Calculated properties

Crystal	Space group	Method	Density of electronic states g(E) within roughly 0.4 eV on either side of the Fermi level [states/eV per atom]	Spin polarization P close to the Fermi level [%]	Maximum site-projected spin moment [μB]
MnFeP2	Pmn21	DFT-PBEsol	0.686	-31.13	0.722